Calculated properties

initially bare β-Si3N4(10-10), after adsorbing 9.1 Cl per nm², removal of one surface atom as SiCl4(g), 1.32 nm² cell by r2SCAN+rVV10 (remark: not checked against measurements; a rebuilt layer, which a real surface needn't reach; an upper bound) => ΔE_removal at the most favorable site found, with any ligands drawn from the surface 4.71 eV
the reaction Al(CH3)3F* → Al(CH3)3* + F* on W(110) by optB88-vdW//rev-vdW-DF2 (remark: this method puts whole depositions too far uphill; a pose with a barely broken bond is lower) => reaction energy at infinite separation of the adsorbed species -0.09 eV
an α-In2Se3-type monolayer of In2S3, relaxed from a polar start, fourfold metal below and sixfold above by PBEsol in Quantum ESPRESSO on VASP's geometries (remark: not checked against measurements; another form is lower than the polar one) => P_2D (out of plane, positive upward) -13.09 pC/m
AlN, Au atom occupying an Al lattice site (Au_Al), charge state +1, 3 unpaired electrons, free-carrier scattering neglected, directionally averaged by r2SCAN + T-matrix and Boltzmann transport (remark: this method missed its lab check on dopants that give free carriers; the defect's scattering is probably a little low; leaves out scattering by the defect's spin or reorientation) => defect density required to reduce the lattice thermal conductivity by 10% at 300 K 1.9e+18 cm^-3, defect density required to reduce the lattice thermal conductivity by 50% at 300 K 4.2e+19 cm^-3
pristine Ru(0001) surface, reaction F* + BF2* → BF3 (ligand's removal by a reducing agent's fragment; following BF3 → BF2* + F*; the grafted B is bonded to one Ru of the surface), surface cell area 1.01 nm² by RPBE//r2SCAN+rVV10 (remark: not checked against measurements) => activation energy E_a 0.18 eV, reverse reaction barrier relative to the adsorbed product state 0.52 eV, overall reaction barrier, maximum energy rise from any state to a subsequent state, including product desorption 0.18 eV
surface reaction Ir(C2H4)F5_ads → IrF5_ads + C2H4_ads at the Al/Ir-terminated (110) surface of IrAl by rev-vdW-DF2 (remark: this method missed its lab check; only an estimate, as no saddle converged) => barrier height from the adsorbed reactant to the transition state 0.40 eV
Si-N bond scission by aqueous HF in Si(NHSiH3)F2-NHSiH3 (a model cluster for Si3N4), microsolvated by 3 extra waters, 1 mol/L etchant, associative route by ωB97M-V/SMD//B3LYP-D4 (remark: this method missed its lab check; in ωB97M-V/SMD it lies below a neighboring minimum, so is no barrier from that side) => free energy of the hydrogen-transfer transition state TS2 with respect to the isolated reactants at 25 °C 11.6 kJ/mol
bixbyite In2O3 in Ia-3, Zr atom occupying an In lattice site (Zr_In), charge-state-specific ground-state geometry by hybrid DFT (HSE06) (remark: not checked against measurements) => ΔE_f (q = +1, E_F = E_VBM) at a hydrostatic volume change ΔV/V_0 = -1.5% -9 meV, ΔE_f (q = +1, E_F = E_VBM) at a hydrostatic volume change ΔV/V_0 = +1.5% 11 meV, formation energy relative to the unstrained crystal at -2% biaxial strain in the (001) plane, most stable orientation, defect charge +1, Fermi energy at the valence band edge 13 meV, formation energy relative to the unstrained crystal at +2% biaxial strain in the (001) plane, most stable orientation, defect charge +1, Fermi energy at the valence band edge 30 meV, formation energy at -1% strain under [110] uniaxial stress relative to the unstrained crystal, charge state +1, energetically most favourable orientation, Fermi level at the valence band maximum -4 meV, formation energy at +1% strain under [110] uniaxial stress relative to the unstrained crystal, charge state +1, energetically most favourable orientation, Fermi level at the valence band maximum 0 meV
dissociation of adsorbed BH2OC(CH3)(CHC(CH3)(O)) into acac* and BH2* on Mo(321), acac: acetylacetonate by harmonic transition-state theory on r2SCAN+rVV10//rev-vdW-DF2 (remark: the same calculation in rev-vdW-DF2 missed its lab check on barriers) => decadic logarithm of the forward rate coefficient in s⁻¹ at 200 °C 8.0, decadic logarithm of the forward rate coefficient in s⁻¹ at 300 °C 8.9, decadic logarithm of the forward rate coefficient in s⁻¹ at 400 °C 9.5, common logarithm of the rate constant of the back reaction in s⁻¹ per site, at 300 °C and unit coverages 0.2, reactive sticking coefficient at 300 °C (log10) 0.0
Al3Ni in Pnma, C interstitial defect (C_i) by RPBE + defect scattering theory (remark: not checked against measurements) => orientationally averaged specific residual resistivity (dilute limit) 34.2 μΩ cm per at.%
gas-phase abstraction Ru(EtCp)(dmpd) + H → Ru(cyclo[C(CH2CH2)CHCHCHCH])(dmpd) + H2, dmpd: 2,4-dimethylpentadienyl by transition-state theory with Eckart tunneling on r2SCAN-D4//ωB97X-D3(BJ) (remark: not checked against measurements) => log₁₀ of the rate coefficient in cm³ molecule⁻¹ s⁻¹ at 100 °C in the high-pressure limit -12.7, log₁₀ of the rate coefficient in cm³ molecule⁻¹ s⁻¹ at 200 °C in the high-pressure limit -12.3, log₁₀ of the rate coefficient in cm³ molecule⁻¹ s⁻¹ at 300 °C in the high-pressure limit -12.0, log₁₀ of the rate coefficient in cm³ molecule⁻¹ s⁻¹ at 400 °C in the high-pressure limit -11.7
gas-phase dissociation IrCp(CO)(SMe2)⁺ → Ir(CO)(SMe2) + Cp⁺ by ωB97M-V//ωB97X-D3(BJ) (remark: not checked against measurements) => dissociation energy (T = 0 K) 5.57 eV
dissociation of gaseous Zr(SH)2 into Zr(SH) and SH by r2SCAN-D4//ωB97X-D3(BJ) (remark: not checked against measurements; a ground state's spin is unsure) => bond dissociation energy D_0 4.01 eV
the sublimation 1/2 Ga2(NHtBu)2Cl4(s) → GaC4Cl2H10N(g), molecular crystal, space group P21/c, 2 formula units per primitive cell by rev-vdW-DF2 (remark: this method missed its lab check on differences between like compounds; probably too high, as the crystal has no thermal expansion or disorder; a very soft mode may overstate the entropy and pressure) => entropy of sublimation at 298 K and 1 bar 229 J/(mol K)
Ir substitutional at the W site of freestanding single-layer 2H-WS2 by dielectric-dependent range-separated hybrid r2SCAN (remark: a charge is only barely stable) => stable defect charge q (E_F = midgap) 0.00 e, maximum stable charge state 2 e, most negative stable charge state -1 e
elementary step cyclo[CH(SiI)CHCHCHCH]_ads → Cp_ads + SiI_ads at the cobalt/silicon-terminated CoSi(100) surface by harmonic transition-state theory on r2SCAN+rVV10//rev-vdW-DF2 (remark: the same calculation in rev-vdW-DF2 missed its lab check on barriers; the slab's lower magnetic state isn't used) => decadic logarithm of the forward rate coefficient in s⁻¹ at 200 °C 3.4, decadic logarithm of the forward rate coefficient in s⁻¹ at 300 °C 5.3, decadic logarithm of the forward rate coefficient in s⁻¹ at 400 °C 6.7, common logarithm of the rate constant of the back reaction in s⁻¹ per site, at 300 °C and unit coverages 6.3
dissociative electron capture by LuO to give Lu + O⁻ in the gas phase by B2GP-PLYP-D3(BJ)//ωB97X-D3(BJ) (remark: not checked against measurements; includes a large, rough spin-orbit shift; an atom's spin-orbit lowering may be too small) => thermochemical onset at 0 K 5.48 eV
Pca2_1 Hf0.5Zr0.5O2 (101) slab in vacuum (10 cation layers), P_s along c, interleaved Hf and Zr atomic layers, nothing adsorbed by r2SCAN+rVV10 (remark: not checked against measurements) => average bond length in cation layer 1 from the positive polar surface 2.064 Å, average bond length in cation layer 2 from the positive polar surface 2.128 Å, average bond length in cation layer 3 from the positive polar surface 2.135 Å, average bond length in cation layer 4 from the positive polar surface 2.126 Å, average bond length in cation layer 5 from the positive polar surface 2.130 Å, average bond length in cation layer 6 from the positive polar surface 2.126 Å
the gas-phase dissociative electron attachment e⁻ + Ga(NEtMe)3 → Ga(NEtMe)2⁻ + NEtMe by B2GP-PLYP-D3(BJ)//ωB97X-D3(BJ) (remark: not checked against measurements) => thermochemical onset at 0 K 1.59 eV
the gas-phase dissociative ionization e⁻ + LaH3 → LaH2 + H⁺ + 2 e⁻ by CCSD(T)//ωB97X-D3(BJ) (remark: not checked against measurements) => thermochemical onset at 0 K 16.50 eV
the gas-phase reaction Y(OtBu)3 → Y(OtBu)2 + OtBu by PBE0-D3(BJ) => reactant Y-O distance to the leaving group 2.025 Å, total Wiberg-Mayer bond index to the leaving ligand 0.89, relaxed bond force constant k_relaxed for the bond that dissociates 291 N/m, atoms-in-molecules (AIM) charge on the leaving ligand in the reactant -0.74 e, bond snapping energy (electronic, unrelaxed fragments) 461 kJ/mol
bare α-Al2O3(0001), ligand transfer O* + NbF5 → O-NbF4* + F*, which hands F to a top Al atom (originally bonded to 3 O), 1.37 nm² cell by r2SCAN+rVV10 => transition-state Bader charge of the reacting O atom -1.45 e, transition-state Bader charge of the reacting Al atom 2.59 e, transition-state Bader charge of the reacting Nb atom 2.99 e, transition-state Bader charge of the reacting F atom -0.86 e
amorphous SiO2 surface with a Si-CH3 density of 4.1 nm⁻², reaction MoCl5 → MoCl4(CH3)* + Cl* (in which the surface's Si-C bond parts, with what it took from the surface in brackets), 1.45 nm² surface unit cell by HSE06-D3(BJ)//r2SCAN+rVV10 with a CCSD(T) cluster correction (remark: not checked against measurements; may include the release of crowding strain; one patch of a glass that a learned potential made; the slab may have a lower form) => final-state energy with products adsorbed, relative to reactants at infinite separation -0.77 eV
rock salt Ga0.75Sc0.25N with Gd on 12.5% of the cation sites, stress-free, one quasi-random Ga30Sc12Gd6N48 cell by DFT (LDA) (remark: not checked against measurements) => lattice constant a 4.402 Å
TiBr4(ads) → TiBr3(ads) + Br(ads) on TiSi2(111) (C54 phase, Si termination, Ti precoverage 17.6 nm⁻²), 1.36 nm² surface supercell by optB88-vdW//rev-vdW-DF2 (remark: the same calculation in rev-vdW-DF2 missed its lab check on clean surfaces' barriers) => transition-state level on the energy profile, with the gas-phase reactant as zero -5.90 eV
4H-SiC, Ga–O complex (Ga_Si–O_i), 4H polytype, charge state +1, point group Cs by RPBE at r2SCAN's lattice => bond length r(O–C) in the defect centre 1.316 Å
dissociative electron ionisation of an isolated PFBr2 molecule into PBr2⁺, atomic fluorine and 2 outgoing electrons by B2GP-PLYP-D3(BJ)//ωB97X-D3(BJ) (remark: not checked against measurements) => thermochemical onset at 0 K 13.19 eV
amorphous HfO2 with 6.7×10¹⁴ OH/cm², reaction Hf(NMe2)4 → HfC8H24N4(H)* (in which the surface's O-H bond parts, with what it took from the surface in brackets; Hf(NMe2)4 = tetrakis(dimethylamido)hafnium) at a full inhibitor layer of iodoethane (bound by EtI → C2H5* + I*; 1.7 per nm²), 1.19 nm² surface unit cell by rev-vdW-DF2//r2SCAN+rVV10 (remark: not checked against measurements; from a constrained structure, not a true saddle; one patch of a glass that a learned potential made; other bonds change too) => E_TS relative to the separated reactants -0.90 eV, inhibitor-induced shift in transition-state energy (inhibited minus uninhibited surface, each at its best site) 0.98 eV
ZrSiO4 in I41/amd, vacant Si site (Va_Si), charge -1, spin 1/2, about C1 symmetry, nucleus: Zr with 8 O at 2.10 to 2.28 Å, 3.1 Å from the atom with the most spin by hybrid DFT (HSE06) (remark: the state is in doubt; the isotropic part is numerically unsure by about 3 MHz; the isotropic part lacks core polarization) => ⁹¹Zr isotropic hyperfine coupling constant 3.31 MHz
amorphous HfO2 on amorphous InGa3Zn2O8, O atom (bonded to 3 Hf at 2.05 to 2.11 Å; 4.0 Å from the defect's centre; 3.9 Å into the amorphous HfO2 from the interface) at an O vacancy (charge +2; 5.8 Å into the amorphous HfO2 from the interface) in a stack by HSE06 ΔSCF (remark: atoms' shifts narrowly missed their lab check; one small model of the interface; includes this model's interface dipole) => ΔE_B(O 1s) referenced to the average line position inside the a-InGa3Zn2O8 layer without the defect -0.67 eV
gaseous Rh(MeCp), name: (methylcyclopentadienyl)rhodium by binary-encounter-Bethe (BEB) theory on Hartree-Fock orbitals with an ωB97M-V threshold (remark: not checked against measurements; Hartree-Fock's electronic state may differ from DFT's) => maximum total electron-impact ionization cross section 20.1 Å², electron energy at the ionization cross section maximum 73 eV
gaseous Nb(NtBu)Cl2⁺, singlet, cation of: (tert-butylimido)dichloroniobium by ωB97X-D3(BJ) => Nb Hirshfeld charge 1.05 e, Hirshfeld charge on the NtBu ligand 0.09 e, charge on each chlorine atom by Hirshfeld partitioning -0.07 e